Simulation summary

With v2-sregTM, we obtain for Hf3ZrAl2 in P-3m1 (on the lattice of Hf3NbAl2) an electronic density of states near the Fermi level (within about 0.2 eV) of 0.882 states/eV per atom.
Calculations on IrNi in Pm-3m, cubic (on the lattice of IrAl) with WC yield an electronic density of states near the Fermi level (within about 0.2 eV) of 1.395 states/eV per atom, an average Fermi velocity of 3.548 10⁵ m/s and a largest atomic spin magnetic moment of 0.000 μB.
Calculations on Ru3InSi2 in P4/mmm with r²SCAN yield an electronic density of states near the Fermi level (within about 0.2 eV) of 0.439 states/eV per atom, a direction-averaged Drude plasma frequency of 5.664 eV, an intraband plasma energy for polarisation parallel to the basal plane of 6.066 eV, a Drude plasma energy ħω_p along the c axis of 4.761 eV, a direction-averaged ρλ of 12.14 10⁻¹⁶ Ω m² and a basal-plane resistivity scaling figure of merit (ρ<sub>0λ</sub>) of 10.60 10⁻¹⁶ Ω m².
Calculations on CaLaIr in I4mm (on the lattice of CaLaNi) with HSE (remark: doubtful) yield an electronic density of states near the Fermi level (within about 0.2 eV) of 0.575 states/eV per atom and an average Fermi velocity of 2.207 10⁵ m/s.
Calculations on Pt<sub>3</sub>Au in P4/mmm, tetragonal with LDA yield an electronic density of states near the Fermi level (within about 0.2 eV) of 1.532 states/eV per atom and an average Fermi velocity of 3.174 10⁵ m/s.
Calculations on CuNbAl<sub>2</sub> in P4/mmm, tetragonal (on the lattice of TiNbAl2) with r²SCAN yield an electronic density of states near the Fermi level (within about 0.2 eV) of 0.283 states/eV per atom and an average Fermi velocity of 5.811 10⁵ m/s.
Calculations on Y<sub>6</sub>O in P-31m, trigonal (on the lattice of Sc6O) with LDA yield an electronic density of states near the Fermi level (within about 0.2 eV) of 1.076 states/eV per atom.
Calculations on ScPdCuSn in F-43m, cubic with HSE12s+SOC yield an electronic density of states near the Fermi level (within about 0.2 eV) of 0.258 states/eV per atom and an average Fermi velocity of 6.510 10⁵ m/s.
With WC, we obtain for YPt in Pm-3m, cubic an electronic density of states near the Fermi level (within about 0.2 eV) of 0.534 states/eV per atom and an average Fermi velocity of 8.190 10⁵ m/s.
Calculations on AlZn3 in Pm-3m (on the lattice of AlPd3) with HISS yield an electronic density of states near the Fermi level (within about 0.2 eV) of 0.225 states/eV per atom and an average Fermi velocity of 16.03 10⁵ m/s.
Calculations on MgPtPd<sub>2</sub> in P4/mmm, tetragonal (+2% biaxial strain in the (001) plane, other dimensions held) with LDA yield an electronic density of states near the Fermi level (within about 0.2 eV) of 1.003 states/eV per atom, an average Fermi velocity of 3.670 10⁵ m/s, an E<sub>strained</sub> − E<sub>unstrained</sub> of 13.05 meV per atom and a mean in-plane stress σ<sub>∥</sub> (positive = tensile) of 6.813 GPa.
With r2SCAN+rVV10, we obtain for Ti2PdCu in P4/mmm an electronic density of states near the Fermi level (within about 0.2 eV) of 1.284 states/eV per atom and an average Fermi velocity of 2.542 10⁵ m/s.